Simulation summary

We ran r²SCAN on Y2ZnTi2S7 (space group C2/m) and found that its V/N is 19.1 A^3/atom. We ran r2SCAN+rVV10 on MnS6SiW (space group P21/c, No. 14) and found that its net magnetic moment μ is 0.00 μ_B/atom. When Sr3NiO5 (space group P4/mmm) is calculated with r²SCAN, the V/N is 13.8 A^3/atom. We ran r2SCAN+rVV10 on SbSc2Te3 (space group P3m1, No. 156) and found that its volumetric mass density is 5.56 g/cc, its decomposition energy (negative if stable) is 134 meV atom⁻¹, its crystal binding energy relative to isolated atoms is 4.19 eV atom⁻¹ and its total density of states (TDOS) at EF is 0.12 per eV per atom. When CuO (space group C2/c, No. 15) is calculated with r2SCAN+U, the energy of the lowest non-altermagnetic order relative to the lowest altermagnetic order is 4.4 meV per magnetic atom, the avg. altermagnetic splitting ΔE_avg is 0.077 eV and the maximum altermagnetic spin splitting is 0.43 eV. When Sr3VSb3 (space group Cmce) is calculated with r²SCAN (remark: the magnetic order is undecided), the net magnetic moment μ is 0.00 μ_B/atom. We ran r²SCAN on K2O (space group Fddd, No. 70) and found that its formation energy from the elements is -0.99 eV atom⁻¹. Experimentally, K2O (Fm-3m) has a formation enthalpy of -361.5 kJ/mol (298 K). When C3NbV5 (space group C2/m, No. 12) is calculated with r2SCAN+DMFT at 600 K with a fixed double counting, paramagnetic, the DMFT spectral gap in the paramagnetic state is 0.0 eV, the correlation-induced mass enhancement calculated with DMFT is 1.23, the γ per formula unit (DMFT) is 16.0 mJ/(mol K²), the max. local √⟨m_z²⟩ (DMFT) is 1.81 Bohr magnetons and the largest screened local moment along one axis from paramagnetic DMFT is 0.18 Bohr magnetons. When FSiSn (space group P2, No. 3) is calculated with r2SCAN+rVV10, the net magnetic moment μ is 0.00 μ_B/atom. When Al2Ga5Mn9 (space group P4/mmm, No. 123) is calculated with r²SCAN, the V/N is 14.0 A^3/atom. We ran HSE06 on K2Fe2Si2O7(O2) (space group P-1) and found that its calculated electronic band gap is 4.01 eV. When Cl2LiRb (space group Cmcm, No. 63) is calculated with r²SCAN, the net magnetic moment μ is 0.00 μ_B/atom. We ran r²SCAN on KS4Ta (space group P31, No. 144) and found that its calculated electronic band gap is 1.46 eV. When BaHfN2 (space group P4/nmm) is calculated with r²SCAN, the V/N is 17.9 A^3/atom. We ran r2SCAN+rVV10 on Br6SiYb (space group R-3, No. 148) and found that its net magnetic moment μ is 0.00 μ_B/atom. When Hf2GeN4 (space group Cmmm) is calculated with r²SCAN, the formation energy from the elements is -1.29 eV atom⁻¹. When Ga3LuO6 (space group Pna21, No. 33) is calculated with r2SCAN+rVV10, the V/N is 10.9 A^3/atom. When AlGa2InO6 (space group Pna21, No. 33) is calculated with r²SCAN, the formation energy from the elements is -2.29 eV atom⁻¹. We ran r²SCAN on a (001) slab of AlAu2Ga3 (space group P4/mmm, No. 123) and found that its work function φ is 4.66 eV. When BaK5Nb6O18 (space group P-3m1, No. 164) is calculated with r²SCAN, the rigidity modulus is 115 GPa and the E-modulus is 286 GPa. We ran r²SCAN on a (12-32) slab of Fe4MnNb2Zr (space group R3m, No. 160) and found that its specific surface energy is 2.44 J m-2. When SiBr4 (space group Pbcn) is calculated with HSE06, the calculated smallest direct band-gap energy Eg,dir is 5.44 eV. When MnV4O5 (space group Cmc21) is calculated with r2SCAN+U, the maximum local magnetic moment is 4.16 Bohr magnetons, the magnetic polarization J is 0.00 T and the E(lowest non-FM order) − E(FM) is -289.9 meV per magnetic atom. We ran r²SCAN on CoGeS3 (space group Cc, No. 9) and found that its net magnetic moment μ is 0.00 μ_B/atom.